Simulation summary

## Ru(0001), with a quarter layer of O in hcp hollows (2×2), surface Ru atom (bonded to 9 Ru, and to C of the adsorbate; 1.2 Å below the adsorbate-free surface's top heavy atom) beside intact adsorbed Pt(MeCp)Me3, coverage 0.99 per nm²
PBEsol ΔSCF on r²SCAN+rVV10 geometries results
remark: its lab check passed, but had no case like this; partly dissociated, with a bond stretched by over 18%
Ru 3d5/2 core-level binding energy (CLBE, Fermi-level reference, aligned to one measured peak): 279.63 eV
Ru 3d5/2 binding energy shift relative to the substrate peak: -0.37 eV